Calculated properties

We ran HSE06 ΔSCF on r2SCAN+rVV10 geometries on a C atom (in C6H20HfN3O3Sn; bonded to 3 H and N; C-N 1.45 Å; one of 4 alike) of the adsorbed product of the step Sn-O-H* + Hf(NMe2)4 → Sn-O-Hf(NMe2)3* + HNMe2 (earlier: SnCl4 binds at O-H and loses Cl as HCl, then H2O replaces the grafted group's Cl with OH, releasing HCl (three times)) on hydroxylated α-cristobalite SiO₂(101) (single silanols, 4.9 OH/nm²) (coverage 0.61 per nm²) (remark: not checked against measurements; the product may have lower forms) and found that its C 1s binding-energy shift relative to gas-phase Hf(NMe2)4 (C bonded to 3 H and N), averaged over 8 atoms of this kind is 0.17 eV.